Crystal  Symmetry  System  Functional  Remark  Result
zinc-blende SiGe  -  B at an interstitial site, alloy with ordered site occupancy, spin-only moment 0 μ_B at charge state +1, 1 μ_B at charge state 0, higher-energy metastable configuration at charge state 0  HISS  one charge is never the lowest (negative U); one vibration describes it poorly; such values missed their lab check  Huang–Rhys S of the final charge state +1 after a vertical transition at the geometry of charge state 0 22; ħΩ (charge +1, +1/0 configuration coordinate) 22 meV; ħΩ (charge 0, +1/0 configuration coordinate) 21 meV
monoclinic HfO2  -  H at an interstitial site complexed with H at an interstitial site, total magnetization (μB): 0 for q = 0, 1 for q = -1  DD-r²SCAN  one charge is never the lowest (negative U); one vibration describes it poorly; from an extrapolated curve; such values missed their lab check  Huang–Rhys S of the final charge state -1 after a vertical transition at the geometry of charge state 0 15
beta-Si3N4  P63/m  S incorporated on the N sublattice, 3-coordinate N site, mean N–Si bond length 1.73 Å, spin-only moments 0 μB (charge +1) and 1 μB (charge 0)  HISS  one charge is never the lowest (negative U); one vibration describes it poorly; from an extrapolated curve; such values missed their lab check  Huang–Rhys S of the final charge state 0 after a vertical transition at the geometry of charge state +1 53
α-Al2O3  -  Ru incorporated on the Al sublattice, M_tot = 2 μ_B at q = -3, M_tot = 1 μ_B at q = -4, metastable state at q = -3  DFT-r2SCAN  one charge is never the lowest (negative U); an unsure charge correction; one vibration describes it poorly; such values missed their lab check  Huang–Rhys S of the final charge state -3 after a vertical transition at the geometry of charge state -4 65; ħΩ (charge -3, -3/-4 configuration coordinate) 40 meV; ħΩ (charge -4, -3/-4 configuration coordinate) 47 meV; PL FWHM (0 K, hole capture, initial charge -4) 0.55 eV
α-quartz SiO2  P3221  As on Si's site next to interstitial H, net spin 0 μB at charge 0 and 1 μB at charge -1  HISS  it has rearranged away from the named sites; one charge is never the lowest (negative U); one vibration describes it poorly; such values missed their lab check  Huang–Rhys S of the final charge state 0 after a vertical transition at the geometry of charge state -1 98; ħΩ (charge 0, 0/-1 configuration coordinate) 28 meV; ħΩ (charge -1, 0/-1 configuration coordinate) 27 meV; PL FWHM (0 K, hole capture, initial charge -1) 0.59 eV
Si2N2O  Cmc21  Sn on Si's site, net spin 1 μB at charge -1 and 0 μB at charge -2  DFT-r2SCAN  one charge is never the lowest (negative U); one vibration describes it poorly; such values missed their lab check  Huang–Rhys S of the final charge state -1 after a vertical transition at the geometry of charge state -2 62; ħΩ (charge -1, -1/-2 configuration coordinate) 28 meV; Huang–Rhys S of the final charge state -2 after a vertical transition at the geometry of charge state -1 35; ħΩ (charge -2, -1/-2 configuration coordinate) 47 meV; PL FWHM (0 K, hole capture, initial charge -2) 0.54 eV
β-Ga2O3  C2/m  oxygen divacancy, on O bonded to 3 Ga at 1.91 Å on average and O bonded to 3 Ga at 1.87 Å on average, magnetization 1 μB per cell at charge +1 and 0 μB per cell at charge 0, not the lowest-energy form at charge 0  DD-r²SCAN  one charge is never the lowest (negative U); one vibration describes it poorly; such values missed their lab check  Huang–Rhys S of the final charge state +1 after a vertical transition at the geometry of charge state 0 55; ħΩ (charge +1, +1/0 configuration coordinate) 26 meV; Huang–Rhys S of the final charge state 0 after a vertical transition at the geometry of charge state +1 48; ħΩ (charge 0, +1/0 configuration coordinate) 21 meV
diamond cubic Si  -  Zn-vacancy complex, total magnetization (μB): 0 for q = 0, 1 for q = -1  HISS  it has rearranged away from the named sites; one vibration describes it poorly; such values missed their lab check  Huang–Rhys S of the final charge state 0 after a vertical transition at the geometry of charge state -1 11; ħΩ (charge 0, 0/-1 configuration coordinate) 9 meV; Huang–Rhys S of the final charge state -1 after a vertical transition at the geometry of charge state 0 34; ħΩ (charge -1, 0/-1 configuration coordinate) 9 meV; PL FWHM (0 K, hole capture, initial charge -1) 0.02 eV